PBEsol on HSE06 geometries run on beta-Ga2O3 [C2/m, monoclinic], Be incorporated on the Ga sublattice (Be_{Ga}), charge +1, spin 1, on the Ga site with 4 O at a mean 1.84 Å, about C1 symmetry, nucleus: Ga with 4 O at 1.83 to 1.87 Å, 5.13 Å from the atom with the most spin (remark: a lower, rearranged state exists) finished: e²qQ/h for ⁶⁹Ga = 19.5 MHz, Voronoi spin population of the atom = -0.002 electrons
HSE run on wurtzite GaN [P63mc], F on N's site next to Mn on Ga's site, charge +2, spin 2, about Cs symmetry, nucleus: Ga with 4 N at 1.93 to 1.98 Å, 3.13 Å from the atom with the most spin, mean of 2 alike finished: e²qQ/h for ⁶⁹Ga = 13.1 MHz, asymmetry parameter η = 0.85, Voronoi spin population of the atom = 0.002 electrons, atomic s spin population ρ_s (PAW sphere) = 0.002 electrons